Task: estimate the hybrid DFT (HSE06) result for a missing As atom in Mg2Sn2As3P in C2, #5 (2a site at (0, 0.26, 0)).
Answer: transition level above valence band (+1/0) 0.61 eV, transition level below conduction band (+1/0) 0.87 eV, transition level above valence band (0/-1) 0.83 eV and transition level below conduction band (0/-1) 0.66 eV